DFT results

Q: What does r2SCAN+rVV10 give for a vacuum-separated HfO₂ (-111) slab containing 3 cation layers and constructed from the monoclinic structure (space group P21/c) (4 × (O → 2 F) per face per cell, cell area 44 Å²) (remark: not checked against measurements)?
A: The E_surf (mean of both faces, relative to the crystal and free HF and H2O at 0 K) is -1.06 J m-2, the energy with respect to the bulk monoclinic (P21/c) phase and isolated HF and H₂O molecules at 0 K is -480.2 meV per cation, the ΔE per O → 2 F exchange vs. the bare slab (HF in, H₂O out, negative if favorable) is -1.741 eV, the size of the vacuum-level shift from one face to the other is 0.00 eV and the ΔIP vs. bare film (bulk VBM reference, mean of both surfaces) is 2.59 eV.

Task: estimate the r2SCAN+rVV10 result for a free-standing (110) slab of tetragonal (P42/nmc) ZrO₂ with 6 cation layers (Miller indices referred to a 3.6 × 3.6 × 5.2 Å cell, NH substituted for O, 2 per 26 Å² surface cell on each side) (remark: not checked against measurements; it may have no barrier to the lower form; only metastable).
Answer: E_surf (mean of both faces, relative to the crystal and free NH3 and H2O at 0 K) 3.24 J m-2, energy with respect to the bulk monoclinic (P21/c) phase and isolated NH₃ and H₂O molecules at 0 K 952.8 meV per cation, energy per O-to-NH exchange on the clean film by reaction with NH₃ and loss of H₂O (products minus reactants) 0.911 eV and ΔE above the lowest-energy configuration found for the same film 91 meV per cation

Task: estimate the HSE06 on r2SCAN+rVV10 geometries result for a vacuum-separated Hf₀.₅Zr₀.₅O₂ (010) slab containing 6 cation layers and constructed from the monoclinic structure (space group P21/c) (clean slab, biaxial strain ε = +1.5%, Hf planes alternating with Zr planes) (remark: not checked against measurements).
Answer: E_surf (mean of both faces, relative to the equally strained crystal) 1.45 J m-2, energy with respect to strain-free monoclinic bulk (P21/c) 419.3 meV per cation, energy of the corresponding bulk at the same strain with respect to unstrained monoclinic (P21/c) bulk 5.5 meV per cation and size of the vacuum-level shift from one face to the other 0.01 eV